At the hybrid DFT (HSE06) level, CeTh2O6 in I4/mmm shows a theoretical minimum direct energy gap of 3.44 eV.